DFT results

crystal, space group, functional, result
monoclinic ZrPuCa2N4, P2/m, r²SCAN, mean Bader basin volume V_Bader of Ca 12.0 Å³; mean Bader basin volume V_Bader of Pu 16.3 Å³; mean Bader basin volume V_Bader of Zr 11.4 Å³; mean Bader basin volume V_Bader of N 15.4 Å³
orthorhombic AlAu4Ca, Cmcm, r²SCAN, mean Bader basin volume V_Bader of Ca 13.0 Å³; mean Bader basin volume V_Bader of Au 24.2 Å³; mean Bader basin volume V_Bader of Al 6.9 Å³
rhombohedral silver(I) nitrate (AgNO3), R3m, r²SCAN, mean Bader basin volume V_Bader of Ag 18.5 Å³; mean Bader basin volume V_Bader of N 5.6 Å³; mean Bader basin volume V_Bader of O 12.3 Å³
tetragonal RuAlBiO6, P42nm, r²SCAN, mean Bader basin volume V_Bader of Bi 13.0 Å³; mean Bader basin volume V_Bader of Al 3.3 Å³; mean Bader basin volume V_Bader of Ru 10.5 Å³; mean Bader basin volume V_Bader of O 12.2 Å³
Li2Tl2GeTe4, Fmm2, r2SCAN+rVV10, mean Bader basin volume V_Bader of Li 3.9 Å³; mean Bader basin volume V_Bader of Tl 30.1 Å³; mean Bader basin volume V_Bader of Ge 19.5 Å³; mean Bader basin volume V_Bader of Te 43.4 Å³
orthorhombic molybdenum dibromide dioxide (MoO2Br2), Pmm2, r2SCAN+rVV10, mean Bader basin volume V_Bader of Mo 10.1 Å³; mean Bader basin volume V_Bader of O 14.3 Å³; mean Bader basin volume V_Bader of Br 38.1 Å³
orthorhombic IrRh3Nb4, Pmmm, r²SCAN, mean Bader basin volume V_Bader of Nb 13.4 Å³; mean Bader basin volume V_Bader of Rh 17.6 Å³; mean Bader basin volume V_Bader of Ir 19.2 Å³
monoclinic TiUK2S6, Cm, r²SCAN, mean Bader basin volume V_Bader of K 20.8 Å³; mean Bader basin volume V_Bader of U 17.3 Å³; mean Bader basin volume V_Bader of Ti 9.1 Å³; mean Bader basin volume V_Bader of S 29.2 Å³
Mg6Ir5In, Cmmm, r²SCAN, mean Bader basin volume V_Bader of Mg 5.0 Å³; mean Bader basin volume V_Bader of Ir 26.8 Å³; mean Bader basin volume V_Bader of In 21.8 Å³
orthorhombic PuAuFrSe3, Cmcm, r2SCAN+rVV10, mean Bader basin volume V_Bader of Fr 40.7 Å³; mean Bader basin volume V_Bader of Au 23.9 Å³; mean Bader basin volume V_Bader of Pu 19.7 Å³; mean Bader basin volume V_Bader of Se 32.5 Å³
Sr3Pt4Al4, I-43m, r²SCAN, mean Bader basin volume V_Bader of Sr 19.5 Å³; mean Bader basin volume V_Bader of Pt 38.0 Å³; mean Bader basin volume V_Bader of Al 7.9 Å³
monoclinic YTlGeTe3, P21/m, r2SCAN+rVV10, mean Bader basin volume V_Bader of Tl 31.1 Å³; mean Bader basin volume V_Bader of Y 16.2 Å³; mean Bader basin volume V_Bader of Ge 21.4 Å³; mean Bader basin volume V_Bader of Te 43.3 Å³
YGaSi, Imma, r²SCAN, mean Bader basin volume V_Bader of Y 16.2 Å³; mean Bader basin volume V_Bader of Ga 21.0 Å³; mean Bader basin volume V_Bader of Si 21.9 Å³
V3WMo3, P21/m, r²SCAN, mean Bader basin volume V_Bader of V 11.0 Å³; mean Bader basin volume V_Bader of W 19.4 Å³; mean Bader basin volume V_Bader of Mo 16.5 Å³
AlPSe3, C2/m, r2SCAN+rVV10, mean Bader basin volume V_Bader of Al 6.0 Å³; mean Bader basin volume V_Bader of P 23.5 Å³; mean Bader basin volume V_Bader of Se 32.9 Å³
tetragonal Mg2Y3La, P4/mmm, r²SCAN, mean Bader basin volume V_Bader of La 37.3 Å³; mean Bader basin volume V_Bader of Y 27.5 Å³; mean Bader basin volume V_Bader of Mg 31.2 Å³
Y3Zn2Al3, Cmcm, r²SCAN, mean Bader basin volume V_Bader of Y 17.7 Å³; mean Bader basin volume V_Bader of Zn 25.4 Å³; mean Bader basin volume V_Bader of Al 22.9 Å³
La2RhCu2, C2/m, r²SCAN, mean Bader basin volume V_Bader of La 23.7 Å³; mean Bader basin volume V_Bader of Rh 24.1 Å³; mean Bader basin volume V_Bader of Cu 20.9 Å³
trigonal Ta2YbBa3O9, P-3m1, r²SCAN, mean Bader basin volume V_Bader of Ba 22.5 Å³; mean Bader basin volume V_Bader of Yb 12.6 Å³; mean Bader basin volume V_Bader of Ta 9.2 Å³; mean Bader basin volume V_Bader of O 13.5 Å³
FePd6Zn2, P42/mnm, r²SCAN, mean Bader basin volume V_Bader of Fe 10.1 Å³; mean Bader basin volume V_Bader of Pd 16.1 Å³; mean Bader basin volume V_Bader of Zn 11.0 Å³
orthorhombic Pt6Pd2La2P, Amm2, r²SCAN, mean Bader basin volume V_Bader of La 19.9 Å³; mean Bader basin volume V_Bader of Pd 16.8 Å³; mean Bader basin volume V_Bader of Pt 19.7 Å³; mean Bader basin volume V_Bader of P 13.7 Å³
SbSeBr, Pnma, r2SCAN+rVV10, mean Bader basin volume V_Bader of Sb 23.8 Å³; mean Bader basin volume V_Bader of Se 30.8 Å³; mean Bader basin volume V_Bader of Br 33.3 Å³
rhombohedral Sn2VNb4, R-3m, r²SCAN, mean Bader basin volume V_Bader of Nb 17.6 Å³; mean Bader basin volume V_Bader of V 13.5 Å³; mean Bader basin volume V_Bader of Sn 22.9 Å³
monoclinic Sr3Ge3Si, C2/m, r²SCAN, mean Bader basin volume V_Bader of Sr 21.1 Å³; mean Bader basin volume V_Bader of Ge 32.8 Å³; mean Bader basin volume V_Bader of Si 24.4 Å³